Calculated properties

[r²SCANh] ZnAlON (Pna2₁, orthorhombic): V/N = 11 A^3/atom
[r²SCAN+rVV10] AuSbTe (P213): V/N = 26 A^3/atom
[r²SCAN+U] RbFeF₆ (R3̄, rhombohedral): volumetric mass density = 3.58 g/cm^3, energy above the convex hull of competing phases = -70 meV per atom
[DFT (r2SCAN)] UCo (I2₁3, cubic): compression modulus = 211 GPa